## initially unpassivated aluminum (100) surface with chlorine adsorbed to an areal density of 0.8 atoms/nm², surface area of 1.27 nm² per cell
r2SCAN+rVV10 results
remark: from a provisional projection
mean ICOHP in the starting surface of the aluminum–aluminum back bonds that remain intact, surface Al subsequently bonded to 1 added Cl: -2.06 eV
mean ICOHP of the intact Al–Al back bonds after modification, for surface Al bonded to 1 added Cl: -1.85 eV

## initially bare RuAl(110), after adsorbing 16.0 S per nm², 1.00 nm² cell
r2SCAN+rVV10 results
remark: a rebuilt layer, which a real surface needn't reach; from a provisional projection; r2SCAN+rVV10's magnetism here may be an artefact
avg. ICOHP (Ru–Al back bonds, intact), before modification, surface Ru binding 2 added S: -1.74 eV
mean ICOHP per intact Ru–Al back bond in the modified surface, surface Ru carrying 2 added S: -1.58 eV

## S-covered NiAl(110) at a coverage of 17.3 S atoms/nm², starting from the clean surface, surface area of 0.92 nm² per cell
r2SCAN+rVV10 results
remark: a rebuilt layer, which a real surface needn't reach; from a provisional projection; r2SCAN+rVV10's magnetism here may be an artefact
avg. ICOHP (Ni–Al back bonds, intact), before modification, surface Ni binding 1 added S: -1.30 eV
mean ICOHP per intact Ni–Al back bond in the modified surface, surface Ni carrying 1 added S: -1.36 eV

## hydroxylated α-Al2O3(0001), with 15.3 bridging OH per nm², after adsorbing 2.9 HCl per nm², 1.37 nm² cell
r2SCAN+rVV10 results
remark: from a provisional projection
avg. ICOHP (O–Al back bonds, intact), before modification, surface O binding 1 added H: -5.18 eV
mean ICOHP per intact O–Al back bond in the modified surface, surface O carrying 1 added H: -3.97 eV